DFT results

With DFT-r2SCAN, we obtain for the (102) surface of tetragonal Ga2Nb5Sb in I4/mcm a surface energy γ of 2.19 J/m^2.
With DFT-r2SCAN, we obtain for the (111) surface of tetragonal Hf5Hg3 in I4/mcm a surface energy γ of 1.67 J/m^2.
Calculations on the (102) surface of tetragonal La2Ni4Si3Zn in P-4m2 (spin-unpolarized) with DFT-r2SCAN yield a surface energy γ of 1.42 J/m^2.
With DFT-r2SCAN, we obtain for the (30-31) surface of SrPt5 in P6/mmm a surface energy γ of 1.58 J/m^2.